Calculated properties

SiH3SiH2SiH2–H bond-breaking step Si3H8* → SiH3SiH2SiH2* + H* on Si-terminated t-WSi2(112) with 9.6 CO nm⁻² preadsorbed, simulation cell of 1.24 nm² in the surface plane
functional: rev-vdW-DF2
remark: this method missed its lab check on clean surfaces' barriers; the layer has a lower arrangement that the search missed; the surface itself rearranges; counts from the reactant's rearranged layer; the top may be too high, as its layer is in a higher form than the reactant's; the search may have missed a lower arrangement of the layer; may include a further rebuilding of the surface; the layer is metastable; only an estimate, as no saddle converged; it binds differently on the clean surface; the top lies below the separated reactants or products
energy of the transition state less that on the clean surface, both relative to the gas: 0.98 eV

CH3OH(ad) → CH3O(ad) + H(ad) on EtCp/Ru(10-15) (EtCp precoverage 1.8 × 10¹⁴ cm⁻²), simulation cell of 1.69 nm² in the surface plane
functional: optB88-vdW//rev-vdW-DF2
remark: the same calculation in rev-vdW-DF2 missed its lab check on clean surfaces' barriers; the clean surface's cell may differ in width
energy of the transition state less that on the clean surface, both relative to the gas: 0.30 eV

the reaction AlH(CH3)2* → Al(CH3)2* + H* on Al-terminated Al3Ti(110) precovered with 8.6 Br per nm², 1.4 nm² cell
functional: RPBE//rev-vdW-DF2
remark: the layer has a lower arrangement that the search missed; the surface itself rearranges; counts from the reactant's rearranged layer; may include a further rebuilding of the surface; a lower path, on which other bonds change too, may exist; it binds differently on the clean surface
energy of the transition state less that on the clean surface, both relative to the gas: 0.81 eV

reaction Si2Cl6* → 2 SiCl3* on Co/Si-terminated CoSi(100) precovered with 0.6 iPr-dad per nm², 1.56 nm² cell, iPr-dad: 1,4-diisopropyl-1,4-diazabutadiene
functional: optB88-vdW//rev-vdW-DF2
remark: the same calculation in rev-vdW-DF2 missed its lab check on clean surfaces' barriers; the saddle is mainly another motion than the bond's breaking; the clean surface's cell may differ in width; further bonds break past the saddle
energy of the transition state less that on the clean surface, both relative to the gas: -0.13 eV

SiHCl3* → SiCl3* + H* step on Ni/Si-terminated NiSi(111) carrying 1.3 preadsorbed N,N'-diisopropylacetamidinate (iPr-amd) ligands per nm², 1.54 nm² cell, iPr-amd: N,N'-diisopropylacetamidinate
functional: optB88-vdW//rev-vdW-DF2
remark: the same calculation in rev-vdW-DF2 missed its lab check on clean surfaces' barriers; the layer rearranges into a higher form than its reference, and a lower one may exist; the clean surface's cell may differ in width
energy of the transition state less that on the clean surface, both relative to the gas: 0.08 eV

reaction Ti(N(CH3)2)2Cl2* + Si* → Ti(N(CH3)2)2Cl* + SiCl* on Si-terminated C54-TiSi2(111) precovered with 8.8 Si per nm², simulation cell of 1.82 nm² in the surface plane
functional: r²SCAN+rVV10//rev-vdW-DF2
remark: the same calculation in rev-vdW-DF2 missed its lab check on clean surfaces' barriers; the search may have missed a lower arrangement of the layer; the barrier may be too low, as DFT didn't follow the whole path; it binds differently on the clean surface; the clean surface's cell may differ in width
energy of the transition state less that on the clean surface, both relative to the gas: 0.12 eV

AlCl3(ad) → AlCl2(ad) + Cl(ad) on Al/Ir-terminated IrAl(110) precovered with 9.8 × 10¹⁴ F atoms/cm², simulation cell of 1.02 nm² in the surface plane
functional: RPBE//rev-vdW-DF2
remark: the layer has a lower arrangement that the search missed; the surface itself rearranges; counts from the reactant's rearranged layer; the search may have missed a lower arrangement of the layer; may include a further rebuilding of the surface; it binds differently on the clean surface; the clean surface's value is doubtful
energy of the transition state less that on the clean surface, both relative to the gas: -0.06 eV

the reaction CH3OH* → CH3O* + H* on Rh(111) precovered with 1.9 (EtCp) per nm², 1.57 nm² cell
functional: optB88-vdW//rev-vdW-DF2
remark: the same calculation in rev-vdW-DF2 missed its lab check on clean surfaces' barriers; it binds differently on the clean surface; the clean surface's cell may differ in width
energy of the transition state less that on the clean surface, both relative to the gas: -0.05 eV